Simulation summary

compound  system  theory  remark  result
hafnon (HfSiO₄)  Ti–vacancy complex (Ti_{Hf}–V_{O}), charge +2, atom: Ti with 7 O at 1.86 to 2.33 Å, part of the defect  PBEsol ΔSCF on r2SCAN geometries  such values missed their lab check, which had only other elements; less sure, as charge may have moved towards the hole  core-level Ti 2p binding-energy shift (relative to Ti on Hf's site at charge 0) 0.57 eV
antiferrodistortive SrTiO₃  Rh dopant on a Ti site (Rh_{Ti}), charge -1, atom: Ti with 6 O at 1.89 to 1.98 Å, 3.9 Å from the defect  HSE06 ΔSCF on r2SCAN geometries  such values missed their lab check, which had only other elements  core-level Ti 2p binding-energy shift (relative to the perfect crystal) -0.23 eV
TiN(111)/orthorhombic Hf₀.₅Zr₀.₅O₂/TiN(111) stack with 5.6 additional O atoms per nm²  Ti atom (bonded to 3 N at 1.98 to 2.11 Å, 2 O at 2.15 to 2.17 Å and 1 Cl at 2.35 Å; bonded to the added Cl; in the electrode's outer plane that the polarization points towards) at Cl on O's site (1.5 Å into the orthorhombic Hf0.5Zr0.5O2 from the electrode's outer plane that the polarization points towards) in a stack  PBEsol ΔSCF on r2SCAN geometries  atoms' shifts narrowly missed their lab check; one small model of the interface; the oxide has a head-to-head domain wall  core-level Ti 2p binding-energy shift (relative to the same atom without the defect) -0.33 eV; initial-state part of the Ti 2p shift (relative to the same atom without the defect) -0.40 eV; final-state (screening) part of the Ti 2p shift (relative to the same atom without the defect) 0.07 eV